We ran RPBE on r2SCAN geometries on Au migration by the vacancy mechanism in TiC (space group Fm-3m) (on C's site, paired with a vacancy of C) (remark: not checked against measurements; activation energies built on it missed their lab check) and found that its migration energy for three-dimensional diffusion is 2.87 eV and its peak energy of the highest impurity–vacancy exchange step, measured from the most strongly bound impurity–vacancy pair is 1.55 eV.